Computed values

Formula & Space group & System & Method & Remark & Result \\
\hline
orthorhombic hafnia & #29 & Ta substituting for Hf complexed with Si substituting for Hf, charge -2, spin 1/2, about C1 symmetry & PBEsol on HSE06 geometries & the electron may be partly the host's own & total hafnium spin population 0.13 electrons; total oxygen spin population 0.25 electrons; total silicon spin population 0.00 electrons; total tantalum spin population 0.61 electrons \\
alpha-quartz SiO2 & P3221 & S on O's site next to interstitial O, charge -1, spin 1/2, about C1 symmetry, nucleus: Si with 4 O at 1.59 to 1.64 Å, 2.89 Å from the atom with the most spin & HSE06 hybrid DFT & this charge is never the stable one; the isotropic part lacks core polarization & eigenvalue of A(²⁹Si) closest to zero 12.0 MHz; intermediate-magnitude principal value of the ²⁹Si hyperfine tensor 13.0 MHz; largest-magnitude principal component of A(²⁹Si) 13.2 MHz \\
cleavage of the Si–O bond in Si(CH3)(OH)2-OSiH3, a molecular model of low-k organosilicate glass, by the HF2⁻ ion in water & - & 1 further explicit water, etchant at 1 mol/L, associative path & ωB97M-V/SMD//B3LYP-D4 & this method missed its lab check; with so few waters the barrier may be far off & gas-phase electronic contribution to the activation free energy at 25 °C -83.5 kJ/mol; solvation contribution to the Gibbs free energy of activation (implicit solvent, 25 °C) 77.6 kJ/mol; vibrational zero-point term in the activation Gibbs energy at T = 25 °C 11.0 kJ/mol; thermal enthalpy contribution to ΔG‡ at 25 °C -1.2 kJ/mol; entropic contribution (−TΔS‡) to the Gibbs free energy of activation at 25 °C 48.7 kJ/mol \\
atomic N adsorbed on Si(100)-(2×1), with one Br on each dimer atom & - & coverage 0.85 per nm² & HSE06-D3//r2SCAN+rVV10 & not checked against measurements; distant slab atoms move, so it may depend on the cell's size; a bond of the surface opens & adsorption energy (negative if bound) -4.45 eV; ΔE_ads relative to ½ N2(g) 0.45 eV \\
cubic aluminum phosphide & #216 & in shear on (111) along [11-2], other stresses relaxed & r2SCAN meta-GGA & - & relative volume change at 42% shear strain -7.0 %; relative volume change at 45.5% shear strain -8.4 %; relative volume change at 49% shear strain -10.0 % \\
Zn(C2H5)2 on Ru(0001) precovered with C5HF6O2 (hfac) at 1.3 per nm² & - & 1.59 nm² cell, hfac: hexafluoroacetylacetonate & optB88-vdW//rev-vdW-DF2 & the same calculation in rev-vdW-DF2 missed its lab check on clean surfaces; an adsorbed state may be short-lived; it may split as it lands & adsorption energy E_ads (negative = bound) -0.69 eV \\
an O vacancy near the interface of amorphous Al2O3 on bixbyite In2O3(001) & - & 0.1 Å into the amorphous Al2O3 from interface 1 & TASK & one site in one model; a metastable level in HSE06; includes a wider rearrangement of the stack; the same calculation in HSE06 missed its lab check & charge-transition level (+1/0) above the valence band edge of bixbyite In2O3 1.66 eV \\
amorphous Ga-Zn-O with Ga:Zn = 1:1 & - & O atom (bonded to 1 Ga and 3 Zn; 3.03 Å from the defect) at an O vacancy (charge +2; the missing O was bonded to 2 Ga and 2 Zn; nearest metals Ga at 2.2 Å, Zn at 2.4 Å, Zn at 2.5 Å, Ga at 2.6 Å and Ga at 3.2 Å) & LAK on r2SCAN geometries & such values missed their lab check; a learned potential made the glass & C_Q(¹⁷O) 1.91 MHz \\
product adduct in the gas-phase ligand-exchange reaction of NiCl2 with In(CH3)3 to give Ni(CH3)Cl and In(CH3)2Cl & - & triplet & r2SCAN-D4//ωB97X-D3(BJ) & not checked against measurements & ΔH_298 with respect to the isolated reactants -155.8 kJ/mol \\
(111) face of rhodium with one palladium atom incorporated substitutionally in its first atomic layer & - & - & rev-vdW-DF2 & this method missed its lab check on pure metals & E_sub (Pd replacing Rh, solid Pd and Rh as references) -0.18 eV; segregation energy ΔE_seg referenced to a like site 4.3 Å beneath the surface (negative values favour this site) -0.48 eV \\
hydroxylated anatase TiO2(001), with 4.7 terminal OH per nm² & - & surface O atom (bonded to Ti, and to Mg of the adsorbate; 0.3 Å below the adsorbate-free surface's top heavy atom) beside the adsorbed product of the step O-H* + MgCp2 → O-Mg(C5H5)* + CpH, coverage 0.78 per nm² & r2SCAN ΔSCF on r2SCAN+rVV10 geometries & its lab check passed, but had no case like this; the real surface's full reconstruction is left out; the product may have lower forms & binding energy Eb of the oxygen 1s level with respect to the vacuum level of the surface without adsorbates (calibrated to one measured line) 535.10 eV; XPS chemical shift of O 1s from the substrate component -0.55 eV; initial-state component of the O 1s binding energy shift with respect to the substrate line -1.01 eV; core-hole screening contribution to the O 1s BE shift relative to the substrate signal 0.46 eV \\
intact In–O bond close to the Al2O3/In0.5Ga0.5As(001) interface with cation termination & - & 0.5 Å into the amorphous Al2O3 from interface 1, the upper cation-terminated (001) face of In0.5Ga0.5As against Al2O3, total charge 0, reaction: In-O + H2O → In-OH + H-O & HISS & one path at one site in one model; not checked against measurements & initial-state energy relative to the isolated neutral site and gas-phase H2O 0.62 eV; ΔETS vs. neutral site + H2O(g) 1.09 eV \\
SrTiO3–SrZrO3 perovskite superlattice with (110) orientation & - & 3 and 1 cation planes in turn, stress-free, space group P21 & r2SCAN+rVV10 & not checked against measurements & O weight at the valence band maximum (VBM) 0.98; proportion of the conduction band edge derived from titanium states 0.87; proportion of the conduction band edge derived from zirconium states 0.06 \\
amorphous In-Zn oxide (In:Zn = 1:2) & - & In atom (bonded to 6 O; 2.98 Å from the defect) at interstitial H (charge -1; as H on metal; nearest metals Zn at 1.8 Å, In at 2.0 Å, Zn at 2.8 Å, Zn at 3.0 Å and In at 3.0 Å) & r2SCAN meta-GGA & such values missed their lab check, which had only other elements; a learned potential made the glass; usually not the lowest form at this charge & ¹¹⁵In NQCC (C_Q) -102 MHz; electric field gradient asymmetry parameter 0.74 \\
bixbyite In2O3 exposing an adsorbate-free (111) plane & - & C atom (bonded to 2 H, N and C; C-N 1.48 Å, C-C 1.52 Å) of intact adsorbed Hf(NEtMe)4, coverage 0.56 per nm² & r2SCAN+rVV10 & - & carbon–hydrogen bond length 1.10 angstrom; perpendicular height above the outermost heavy atom of the adsorbate-free substrate 1.7 angstrom \\
bare (10-10)-oriented GaN surface & - & ordered monolayer of the thiol C7H8S (R-SH → RS* + H*, R = benzyl, H* on a surface anion), 3.04 molecules per nm², 1 per cell & optB88-vdW on rev-vdW-DF2 geometries & this kind of calculation missed its lab check; such changes were mostly too negative & WF shift vs. uncoated substrate (flat-band vacuum-level step) -1.12 eV \\
surface step Ti(CH3)* + H* → Ti* + CH4* on Ti5Si3(0001) terminated by both Si and Ti & - & - & rev-vdW-DF2 & the program warned about an electronic state; the saddle is only one stage's, and another may be higher; DFT didn't follow the whole path & dTS(Ti-C), breaking bond 2.12 angstrom; length of the forming C-H bond in the transition state 1.53 angstrom; magnitude of the imaginary vibrational wavenumber at the saddle point, slab kept rigid 1025 cm-1; net Bader charge on the adsorbate in the activated complex 0.65 e; change in forward activation energy on including zero-point energy -0.02 eV \\
tetragonal ordered In0.5Al0.5P & #115 & K at an interstitial site, with the pure elements as reservoirs & HSE06 hybrid DFT & a lower state may be missing; not checked against measurements & energy of defect formation with the Fermi level at the gap centre 2.83 eV; ground-state defect charge for EF − EV = Eg/2 1 e; defect formation energy ΔHD,q (q = +1, EF = EV) 1.69 eV \\
rutile tin dioxide & #136 & Zn substituting for Sn complexed with Ga substituting for Sn, charge -2, spin 1/2, about Cs symmetry, nucleus: Sn with 6 O at 2.01 to 2.09 Å, 4.74 Å from the atom with the most spin & HSE06 hybrid DFT & the isotropic part lacks core polarization & a_iso(¹¹⁹Sn) 18.3 MHz; axial component b of the tin-119 hyperfine tensor (A∥ = A_iso + 2b) 0.43 MHz \\
hexagonal boron nitride & #194 & layered hexagonal structure, in shear on (0001) along [2-1-10], other stresses relaxed & r2SCAN+rVV10 & - & gap between the layers (at 12.2% shear strain) 3.293 Å; gap between the layers (at 14% shear strain) 3.300 Å \\
cubic tantalum & #229 & Fe at a substitutional site & optB86b-vdW on r2SCAN geometries & not checked against measurements & E_sol(Fe) vs. bulk Fe 0.07 eV \\
WC & P-6m2 & added Sb atom, having taken the site of one C, which it pushed off & r2SCAN meta-GGA & - & QTAIM atomic charge q(Sb) -0.14 e; Sb site moment, m(Sb) 0 Bohr magnetons; Ω_rel 26.8 Å^3; minimum Sb-W distance 2.44 angstrom; minimum Sb-C distance 2.81 angstrom \\
amorphous Ga2O3 (a-Ga2O3) & - & O atom (bonded to 3 Ga at 1.84 to 1.97 Å), defect-free, quenched sample 6 & r2SCAN with semicore states & such values missed their lab check; a learned potential made the glass & C_Q(¹⁷O) 7.17 MHz \\
SrTiO3 in the cubic Pm-3m structure with 6.25% of the Ti atoms replaced by Hf (1.0×10²¹ cm⁻³) & - & periodic array of neutral dopants, at the undoped r2SCAN lattice, no spin-orbit coupling & LAK on r2SCAN geometries & the same calculation in HSE06 missed its lab check; forms that distort the whole host were lower & calculated Δ(EC − EV) on doping for the host-like band edges 0.065 eV \\
CH3CH2I(ads) → CH3CHI(ads) + H(ads) on acetylacetonate-covered Mo(110) (2.3 ligands/nm²) & - & 1.75 nm² cell, acac: acetylacetonate & RPBE//rev-vdW-DF2 & the layer has a lower arrangement that the search missed; the reactant is unbound in this method, so this means little & activation energy (Ea) relative to the adsorbed reactant state 1.39 eV \\
[Ti(H3SiO4)(H2O)5]2+ in water & - & octahedral, doublet, ligand bound by 1 O, protonated at O ×3; ligand, in any protonation state: silicate & B3LYP-D4/C-PCM with no outer waters & - & length of the O–H bond to the most positive H atom 0.972 angstrom; vibrational ZPE 448.4 kJ/mol; co-ordination number of the titanium centre 6 \\
cubic ruthenium aluminide & #221 & pair of substitutional titanium (replacing aluminum) and interstitial hydrogen atoms, CsCl type structure, 108-site supercell, 3.47 Å apart, sharing 1 host neighbour, H beside 2 Ru and 2 Al & r2SCAN meta-GGA & - & excess relaxation volume of the pair over the two separated defects combined 0.0 Å^3; largest displacement among the host lattice atoms 0.12 angstrom; QTAIM atomic charge q(Ti) 1.47 e; minimum Ti-Ru distance 2.59 angstrom; off-center displacement of Ti 0.02 angstrom; QTAIM atomic charge q(H) -0.52 e \\
bimolecular gas-phase exchange TaHF4 + SiH4 → TaH2F3 + SiH3F & - & - & transition-state theory with Eckart tunneling on ωB97M-V//ωB97X-D3(BJ) & not checked against measurements & log10 P_rxn (per collision, T = 100 °C, high-pressure limit) -15.6; log10 P_rxn (per collision, T = 200 °C, high-pressure limit) -13.2; log10 P_rxn (per collision, T = 300 °C, high-pressure limit) -11.6; log10 P_rxn (per collision, T = 400 °C, high-pressure limit) -10.4 \\
thermal ALD of ScSi on Sc/Si-terminated ScSi(010) (axes c < a < b) from Sc(Me-amd)Cp2, then SiH3N(CH3)2 & - & doses: 10 Pa for 2 s then 100 Pa for 10 s, with 5 s purges, Me-amd: N,N'-dimethylacetamidinate & a mean-field microkinetic model on r2SCAN+rVV10//rev-vdW-DF2 (worse than guessing on published processes) & this model missed its lab check; the model has no silicide that is richer in Si; the precursor already loosens a ligand as it lands; the model has no sink for the precursor's carbon, so any that stays limits growth; no growth of ScSi, with solid C favoured; that may be false, as this functional puts deposition too far uphill & net Sc gain per ALD cycle at a substrate temperature of 200 °C 0.00 atoms/nm² \\
pyridine adsorbed on fluorinated wurtzite ZnO(0001), with 5.6 bridging F per nm² & - & coverage 0.92 per nm², intact & RPBE-D3//r2SCAN+rVV10 & not checked against measurements; the slab has an unscreened polarization field; a bond of the surface opens & adsorption energy (negative if bound) -1.38 eV \\
MgO(100) (clean surface) & - & intact adsorbed Zr(NMe2)4, coverage 0.71 per nm² & r2SCAN on r2SCAN+rVV10 geometries & - & change in the vacuum energy level from the adsorbate-free to the adsorbate-covered surface -0.06 eV \\
clean Si(001)-2×1, strained by −3.0% in its plane & - & reaction In (second layer) + Si (top layer) → In (top layer) + Si (second layer) (direct exchange between the top two layers; the two bonded atoms swap places directly, with no adatom or vacancy to help), 2.22 nm² cell & transition-state theory on rev-vdW-DF2//r2SCAN+rVV10 & not checked against measurements; the surface rearranged as it relaxed; this method's largest rise lies between other states & log10 of the rate coefficient in s⁻¹ for the barrier crossing out of an intermediate at 400 °C 10.2; log10 of the rate coefficient in s⁻¹ for the barrier crossing out of an intermediate at 600 °C 10.9; log10 of the rate coefficient in s⁻¹ for the barrier crossing out of an intermediate at 800 °C 11.4; log10 of the rate coefficient in s⁻¹ for the barrier crossing out of an intermediate at 1000 °C 11.7 \\